Computed values

## monoclinic HfO2 (P21/c), La on Hf's site next to interstitial Cu, net spin 1 μB at charge -1 and 0 μB at charge -2
HISS results
remark: one charge is never the lowest (negative U); this method missed its lab check
(-/2-) level relative to the valence band maximum: 5.57 eV
(-/2-) level's depth below the conduction band minimum: 1.01 eV

## cubic niobium carbide (NbC) (Fm-3m, #225), Mn hopping between interstitial positions
PBEsol on r²SCAN geometries results
remark: not checked against measurements; the ideal crystal is unstable in this method
barrier to long-range 3D migration: 1.62 eV
solution energy at the highest saddle point, relative to bulk Mn: 6.47 eV

## H-Ge(111) surface with each top Ge atom singly terminated, etch step (*Ge)2GeF2 → the surface without it + GeF2(g) (GeF2 leaving; once the site has reacted with 1 HF), cell area 1.25 nm²
r²SCAN+rVV10 results
remark: this method missed its lab check on desorption
ΔE for the reaction giving separated products: 2.20 eV

## tetragonal GeO2, As substituting for Ge paired with Si substituting for Ge, charge 0, spin 1/2, about C2v symmetry, nucleus: Ge with 6 O at 1.86 to 1.91 Å, 3.48 Å from the atom with the most spin, mean of 2 alike
DD-PBE0 on HSE06 geometries results
remark: this charge is never the stable one; the isotropic part lacks core polarization
isotropic hyperfine coupling A_iso of the ⁷³Ge nucleus: -17.0 MHz
uniaxial part (A∥ − A_iso)/2 of the Ge-73 hyperfine tensor: -0.28 MHz